First-principles data

rev-vdW-DF2 run on CH3 adsorbed on Ir(211) already carrying 12.8 F adatoms per square nanometre, periodic surface cell of 1.09 square nanometres (remark: the layer rearranges into a higher form than its reference, and a lower one may exist) finished: adsorbate net charge from Bader charge analysis = 0.09 e, work function shift upon adsorption = -0.45 eV, upper end of the adsorbate's harmonic vibrational spectrum = 3069 1/cm